Simulation summary

GeSeTe [#24]; HLE16; onset energy of strong light absorption (abs. coeff. 10/μm): 1.672 eV; reflectivity R(λ = 589 nm): 33.36 %; refractive index at a wavelength of 589 nm: 2.920; imaginary part of the refractive index at 589 nm: 1.470; refractive index at a wavelength of 193 nm: 1.534; imaginary part of the refractive index at 193 nm: 1.758
Sc4SnBiN2 [#187], point defect C_N, sublattice concentration 1/8; r2SCAN; substitution energy E_sub: 1.94 eV
B11 TiAu [P4/nmm], Zr substituting for Au, 1 in 16; r2SCAN; electronic DOS in a window of about ±0.4 eV centered on the Fermi energy: 0.672 states/eV per atom
CsTlCu2Cl4 [#23], (100) face, 18.4-Å-thick slab; SG4 (remark: doubtful: it includes the strain energy of another functional's geometry); surface formation energy: 0.09 J m⁻²
BaCuBSe3 [#12], (001) face, 21.2-Å-thick slab; SCAN+rVV10; electron affinity χ: 3.29 eV
Rh2Sn [Pnma]; rev-vdW-DF2; electronic DOS in a window of about ±0.4 eV centered on the Fermi energy: 0.741 states/eV per atom
Ru2Co4Cu [#156], point defect Ag_Ru (site 2 of 4), with 8.33% silver; PBEsol; electronic DOS in a window of about ±0.4 eV centered on the Fermi energy: 1.059 states/eV per atom; spin polarisation near the Fermi level: -25.99 %; net spin magnetization integrated over the cell: 35.67 Bohr magnetons; largest single-site spin moment (m_max): 1.682 Bohr magnetons
Mg2Y3 [#123], point defect Y_i⁰, supercell size: 40 atoms; MS0; electronic DOS in a window of about ±0.4 eV centered on the Fermi energy: 1.074 states/eV per atom